Computed values

gas-phase reaction SbMe2(NHMe) → SbMe2 + NHMe
functional: a collision-limit estimate on r²SCAN-D4//PBE0-D3(BJ)
remark: not checked against measurements
log10 of an upper bound on the high-pressure rate constant in s⁻¹ (200 °C): -5.9
log10 of an upper bound on the high-pressure rate constant in s⁻¹ (300 °C): -1.6
log10 of an upper bound on the high-pressure rate constant in s⁻¹ (400 °C): 1.4

non-crystalline In-Zn oxide of metal composition In:Zn = 1:1, O atom (neighbours Zn at 1.92 Å (which has 4 O), Zn at 1.97 Å (4 O), In at 2.09 Å (5 O), Zn at 2.19 Å (5 O); 2.55 Å from the defect) at interstitial H (charge 0; as H on metal; nearest metals Zn at 1.7 Å, Zn at 1.8 Å, In at 2.4 Å, Zn at 3.2 Å and In at 3.3 Å)
functional: HSE06 on r²SCAN geometries
remark: a learned potential made the glass; the structure isn't a minimum in HSE06; this form is never the stable one in HSE06
net s spin on the atom (in its PAW sphere): 0.003 electrons
net p spin on the atom (in its PAW sphere): 0.146 electrons

gas-phase dissociative electron attachment e⁻ + V(OMe)2 → V(OMe)⁻ + OCH3
functional: B2GP-PLYP-D3(BJ)//ωB97X-D3(BJ)
remark: not checked against measurements
thermochemical threshold energy at 0 K: 4.27 eV

atomic P adlayer on Ru(0001), A = 1.02 nm²
functional: rev-vdW-DF2
mean formation energy per adsorbate (13.8 per nm², against PH3(g) and H2(g)): -1.48 eV
mean formation energy per adsorbate (15.7 per nm², against PH3(g) and H2(g)): -1.26 eV